First-principles data

rutile SnO₂ (P4₂/mnm), vacant Sn site (Va_Sn), charge -1, spin 1/2, about C1 symmetry, nucleus: Sn with 6 O at 1.95 to 2.10 Å, 4.43 Å from the atom with the most spin / r²SCAN on HSE06 geometries (remark: the state is in doubt; the isotropic part lacks core polarization) / ¹¹⁹Sn isotropic hyperfine parameter 21.8 MHz / anisotropic ¹¹⁹Sn hyperfine coupling constant b (A∥ = a + 2b) -0.30 MHz